Task: estimate the r2SCAN+rVV10 result for BiRh3S6 (bismuth rhodium sulfide) (space group #7).
Answer: energy of formation -0.6 eV/atom